Compound & Case & Theory & Remark & Core-level In 3d5/2 binding energy (from the vacuum level of the adsorbate-free surface, calibrated to one measured line) [eV] \\
\hline
bare a-InGaZnO4 & surface In atom (bonded to 3 O, and to N of the adsorbate; 1.0 Å below the adsorbate-free surface's top heavy atom) beside the adsorbed product of the step Hf(NMe2)3* → Hf(NMe2)2* + NMe2* (earlier: Hf(NMe2)4 dissociates at its bond to NMe2), coverage 0.86 per nm² & r²SCAN ΔSCF on r²SCAN+rVV10 geometries & its lab check passed, but had no case like this; one small patch, and a learned potential made the glass; its calibration, in a metal, may not carry over; the product may have lower forms & 450.30 \\